amorphous InGaZnO4 of low density (4.75 g/cm³), In atom (bonded to 5 O; 2.62 Å from the defect) at interstitial H (charge +1; as a hydroxyl; nearest metals Ga at 2.4 Å, In at 2.6 Å, Zn at 2.8 Å, Ga at 3.2 Å and Zn at 3.3 Å)
functional: r2SCAN
remark: not checked against measurements; a learned potential made the glass; without the cell's charged background, about 0.2 eV higher per unit of positive charge; with the core hole its sign may differ
In 1s binding energy shift without final-state effects, relative to the In average in the defect-free film: -0.23 eV
initial-state In 1s core-level binding energy shift relative to the same atom in the defect-free structure: 0.48 eV